Q: What does BEEF-vdW give for Cu₂SrBaGe₆ (#38)?
A: The density of states within about 0.4 eV of the Fermi level is 0.280 states/eV per atom and the energy of mixing from SrCuGe3 and BaCuGe3 in the I4mm structure is 1.714 meV/atom.

Q: What does DFT-PBEsol give for a SnMgSr(010) slab (#62) (9.7 Å film)?
A: The calculated band gap is 0.00 eV.

Task: estimate the PET-OMAD-S (machine-learned potential) result for Cu₄RuY₅ (#123).
Answer: shear modulus (Hill average) 36.23 GPa, Young's modulus (Hill average) 94.13 GPa, elastic constant C11 131.2 GPa, elastic constant C12 51.89 GPa, elastic constant C13 54.55 GPa and elastic constant C33 118.9 GPa

Q: What does HSE12s give for MgZrNi2 (Fm-3m)?
A: The density of states within about 0.2 eV of the Fermi level is 0.537 states/eV per atom and the mean Fermi velocity is 5.942 10⁵ m/s.

Q: What does DFT-r2SCAN give for Zr₃C₂ (#71)?
A: The elastic Debye temperature is 554.6 K.

Task: estimate the DFT-PBEsol result for GaAl₂InP₃As (#6).
Answer: bulk modulus 77 GPa

Task: estimate the DFT-PBEsol result for a Pt₆Fe₇(101̄1) slab (#166) (4.1 Å film).
Answer: density of states within about 0.2 eV of the Fermi level 1.175 states/eV per atom, spin polarisation near the Fermi level -59.81 % and largest spin moment on one atom 3.096 μB

Q: What does r²SCAN+rVV10 give for Sc4PtNi2Au (R-3m)?
A: The density of states within about 0.2 eV of the Fermi level is 0.613 states/eV per atom.

Task: estimate the HSEsol result for NiHoGe₂ (#63).
Answer: density of states within about 0.2 eV of the Fermi level 0.310 states/eV per atom, spin polarisation near the Fermi level 0.96 % and largest spin moment on one atom 4.044 μB

Q: What does MS-PBEl give for P at the C position (P_C) (site 3 of 3) in Mo₅Ta₃C₄N₄ (#8) (1 in 8) (remark: doubtful: it includes the strain energy of another functional's geometry)?
A: The substitution energy is 1.00 eV.

Task: estimate the DFT-r2SCAN result for Pt2Ni2GeSi (P4mm).
Answer: density of states within about 0.4 eV of the Fermi level 0.189 states/eV per atom

Q: What does r²SCAN+D4 give for neutral antisite Mg on the La sublattice (Mg_La) in LaMgNO (#29) (32-atom cell) (remark: doubtful: the moment doesn't fit the electron count, so bands are partly filled on this k-mesh)?
A: The net spin moment of the cell is 0.778 μB and the largest spin moment on one atom is 0.194 μB.

Task: estimate the DFT-r2SCAN result for Al at the Fe position (Al_Fe) in FeMn (#187) (1 in 18).
Answer: density of states within about 0.4 eV of the Fermi level 1.148 states/eV per atom

Task: estimate the mBEEF result for the (100) surface of PdNiP (P4/nmm) (14.3 Å film).
Answer: work function 5.24 eV

Task: estimate the DFT (LDA) result for an Al₂NP(110) slab (#26) (12.0 Å film).
Answer: ionization potential 5.47 eV

Q: What does DFT-r2SCAN give for a neutral La monovacancy (V_La) in La₄Te₇ (#35) (33-atom cell)?
A: The density of states within about 0.4 eV of the Fermi level is 0.286 states/eV per atom.